{"compound": "iridium monosilicide (IrSi)", "space_group": "#62", "system": "diffusion of interstitial Ar, Ar replacing Si by kick-out, maximum-energy transition state for migration along [010], coordination of Ar: 3 Ir + 4 Si, host Si shifted off lattice sites", "method": "r2SCAN", "ħω of Ar (softer of two modes perpendicular to the path, fixed host) [meV]": 29, "higher Ar vibrational frequency ħω normal to the jump path in a rigid host lattice [meV]": 39}